GaAlS$_{2}$Se (#8); rVV10; CBM effective mass 0.22 mₑ
SrCaS$_{6}$ (#81); HSE06; CBM effective mass 0.51 mₑ
Sn$_{2}$GeSSe$_{5}$ (#156); r2SCAN (remark: doubtful: the gap is so narrow that the bands may be inverted); CBM effective mass 0.43 mₑ
ZnInGaS$_{3}$Te (#1); r2SCAN; CBM effective mass 0.21 mₑ
RbNa$_{2}$CuO$_{2}$ (#58); LDA+U; CBM effective mass 0.71 mₑ
Ba$_{2}$Ag$_{5}$BiSe$_{5}$S (#8); rev-vdW-DF2; CBM effective mass 0.50 mₑ
SrCaAuP (F-43m); BEEF-vdW; CBM effective mass 0.17 mₑ
MgPb$_{2}$Zn$_{2}$Se$_{5}$ (#119); PBEsol; CBM effective mass 1.37 mₑ
CsSnSb (R3m); vdW-DF2; CBM effective mass 0.83 mₑ
AgAlCOCl4 (P-1); r²SCAN+D3(BJ) (remark: doubtful); CBM effective mass 5.02 mₑ
Cs$_{2}$KRhCl$_{6}$ (#225); PBEsol; CBM effective mass 0.83 mₑ
BaBiNbO6 (P312, #149); MS-PBEl; CBM effective mass 0.53 mₑ